{"compound": "AgGa5S8", "space_group": "P-42m", "method": "r2SCAN meta-GGA", "ΔE_hull [meV per atom]": 6, "cohesion energy [eV atom⁻¹]": 3.66, "mass density [g/cm^3]": 3.88}
{"compound": "Bi10Mo3O24", "space_group": "C2", "method": "r2SCAN meta-GGA", "Bi RMS displacement per axis at 0 K [angstrom]": 0.033, "Mo RMS displacement per axis at 0 K [angstrom]": 0.039, "O RMS displacement per axis at 0 K [angstrom]": 0.067}